Computed values

| crystal | space group | case | method | volume per atom [Å3/atom] |
|---|---|---|---|---|
| CoCuAl$_{2}$ | P4/mmm, no. 123 | at 8 gigapascals | SevenNet-l3i5 (machine-learned potential) | 12.2 |